At the r²SCAN+rVV10 level, C₈H₂O₄Cl₄ in P2₁/c, #14 shows a me* of 10.00 m_e.

According to r²SCAN+U+rVV10, KCa2MnCl8 in P2/m has a me* of 27.00 m_e.

According to DFT-r2SCAN, AgHg₂AsO₄ in Pbam, #55 has a me* of 0.28 m_e.

According to DFT-r2SCAN, La₂MnO₂Se₂ in Cmc2₁, #36 has a me* of 0.74 m_e.

At the r²SCAN+rVV10 level, Sr₅P₃H in P6₃/mcm, #193 shows a me* of 0.79 m_e.

At the r²SCAN+rVV10 level, Rb₅CuP₂ in R3̄m, #166 shows a me* of 0.26 m_e.

According to DFT-r2SCAN, Li₂ThGeSe₄ in P2/m, #10 has a me* of 0.83 m_e.

At the DFT-r2SCAN level, Sr₄GaRuO₈ in Cmmm, #65 shows a me* of 6.80 m_e.